Simulation summary

* CoRuNi2Si2 (space group Pmn2_1, orthorhombic): vdW-DF-C09 DOS within ~0.4 eV of EF 0.811 states/eV per atom, largest atomic spin magnetic moment 0.008 μ_B
* Hf6PtAl2 (space group P-62m, hexagonal): DFT-r2SCAN DOS within ~0.4 eV of EF 0.762 states/eV per atom
* Hf2ZrTiSe8 (space group P2/m, monoclinic), substitutional vanadium on the Hf site, 1 out of 6: rVV10 (remark: doubtful: the moment doesn't fit the electron count, so bands are partly filled on this k-mesh) DOS within ~0.4 eV of EF 0.269 states/eV per atom, spin polarization near EF 36.21 %, net magnetic moment of the simulation cell (spin only) 1.438 μ_B, largest atomic spin magnetic moment 1.387 μ_B
* PtAgBi2O6 (space group R3, rhombohedral), neutral Ag-on-Bi antisite defect (site 2 of 2), supercell of 30 atoms: DFT-r2SCAN (remark: doubtful: the average over energy may be far from the value at the Fermi level itself, and can even change the other way) DOS within ~0.4 eV of EF 0.301 states/eV per atom
* Sc3ZrSb2 (space group P-4m2), neutral Zr-on-Sb antisite, 24-atom cell: MVS DOS within ~0.4 eV of EF 0.795 states/eV per atom
* TaS2 (space group R-3m, rhombohedral), substitutional In on the Ta site, x_In = 25%: rVV10 DOS within ~0.4 eV of EF 0.406 states/eV per atom
* Pb2AsI (space group R3m): DFT-HSE06 DOS within ~0.4 eV of EF 0.055 states/eV per atom
* VW5N6 (space group P-6m2, hexagonal), neutral vacancy on the W sublattice (site 2 of 3), supercell of 48 atoms: DFT-r2SCAN DOS within ~0.4 eV of EF 0.387 states/eV per atom
* Fe2AlGe (space group P4/mmm, tetragonal), neutral Fe-on-Al antisite defect, supercell of 32 atoms: DFT-r2SCAN (remark: doubtful: the cells may be in different spin or electronic states, so their differences needn't come from the stated change) DOS within ~0.4 eV of EF 0.631 states/eV per atom, spin polarization near EF -27.57 %, net magnetic moment of the simulation cell (spin only) 6.413 μ_B, largest atomic spin magnetic moment 2.825 μ_B
* Sc4SnC2Se (space group P-6m2), neutral Sn-on-Se antisite, 32-atom cell: DFT-HSE06 DOS within ~0.4 eV of EF 0.223 states/eV per atom
* Y4CSeS2 (space group P2/m, monoclinic), substitutional Br on the S site (site 2 of 2), 1 out of 8: DFT (LDA) DOS within ~0.4 eV of EF 0.304 states/eV per atom
* Ca3InO (space group Pm-3m, cubic): GAM DOS within ~0.4 eV of EF 0.483 states/eV per atom
* Ca2RuIrSn4 (space group Amm2), Fe substituting for Ir, 1 in 4: DFT-HSE06 DOS within ~0.4 eV of EF 0.357 states/eV per atom, spin polarization near EF -2.01 %, net magnetic moment of the simulation cell (spin only) 2.804 μ_B, largest atomic spin magnetic moment 3.010 μ_B
* W6IrCo (space group Pm-3, cubic), neutral Co-on-Ir antisite defect, supercell of 32 atoms: DFT-PBEsol DOS within ~0.4 eV of EF 1.076 states/eV per atom, spin polarization near EF -7.55 %, net magnetic moment of the simulation cell (spin only) 4.332 μ_B, largest atomic spin magnetic moment 1.015 μ_B
* Nb2VAu2 (space group I4/mmm), neutral Nb-on-Au antisite, 25-atom cell: optPBE-vdW DOS within ~0.4 eV of EF 0.836 states/eV per atom
* Ni2B (space group I4/mcm, tetragonal), substitutional Al on the B site, x_Al = 25%: v2-sregTM (remark: doubtful: the k-mesh, or the interpolation on it, may be too coarse) DOS within ~0.4 eV of EF 0.666 states/eV per atom
* Fe3CoPtNi3 (space group Fmmm, orthorhombic), neutral vacancy on the Fe sublattice (next to 2 Co, 2 Fe, 6 Ni and 2 Pt), supercell of 32 atoms: DFT-PBEsol DOS within ~0.4 eV of EF 0.968 states/eV per atom, spin polarization near EF -41.30 %, net magnetic moment of the simulation cell (spin only) 45.06 μ_B, largest atomic spin magnetic moment 2.794 μ_B
* TaWMo5 (space group I4mm, tetragonal), neutral vacancy on the Mo sublattice (site 4 of 5), supercell of 35 atoms: SG4 DOS within ~0.4 eV of EF 0.597 states/eV per atom
* La2AuCu2 (space group P4/mbm), neutral Cu interstitial, 30-atom cell: DFT-HSE06 DOS within ~0.4 eV of EF 0.597 states/eV per atom
* Hf3Ge (space group P1, triclinic), neutral vacancy on the Ge sublattice, supercell of 32 atoms: vdW-DF2 DOS within ~0.4 eV of EF 0.944 states/eV per atom
* SrAuSi (space group P-6m2): DFT-r2SCAN (remark: doubtful) DOS within ~0.4 eV of EF 0.485 states/eV per atom
* Zr6CuGa2 (space group P31m, trigonal), substitutional Sn on the Ga site, 1 out of 12: HSEsol (remark: doubtful: the cells may differ in a second way, such as a distortion that only some of them made, so their differences needn't come from the stated change) DOS within ~0.4 eV of EF 0.746 states/eV per atom
* Ag2Zn3Al2 (space group C2/m, monoclinic): PBEsol+D3(BJ) DOS within ~0.4 eV of EF 0.316 states/eV per atom
* orthorhombic PtSi (space group Pnma), Nb substituting for Si, 1 in 16: HSE12s DOS within ~0.4 eV of EF 0.206 states/eV per atom